First-principles data

| formula | symmetry | method | average Bader volume of K [Å³] | average Bader volume of U [Å³] | average Bader volume of Te [Å³] |
|---|---|---|---|---|---|
| K3UTe4 | P2/c | r²SCAN+rVV10 | 23.0 | 22.4 | 54.1 |